{"compound": "AlGaHfMoO8", "space_group": "Cm", "method": "r2SCAN", "average nearest-neighbor distance around Ga (CN = 5) [angstrom]": 1.944, "average nearest-neighbor distance around Al (CN = 5) [angstrom]": 1.912}
{"compound": "Sc2GaPO7", "space_group": "Cm", "method": "LDA", "average nearest-neighbor distance around Ga (CN = 5) [angstrom]": 1.934, "average nearest-neighbor distance around Sc (CN = 5) [angstrom]": 2.069}
{"compound": "Y2Sc4AlGaN8", "space_group": "P1", "method": "r2SCAN", "average nearest-neighbor distance around Ga (CN = 5) [angstrom]": 2.164}
{"compound": "In3AlGa2Zn3O12", "space_group": "Cm", "method": "PBE", "average nearest-neighbor distance around Ga (CN = 5) [angstrom]": 1.967, "average nearest-neighbor distance around Al (CN = 5) [angstrom]": 1.887}
{"compound": "LaIn2Ga4", "space_group": "Cmm2", "method": "PBEsol", "average nearest-neighbor distance around Ga (CN = 5) [angstrom]": 2.772}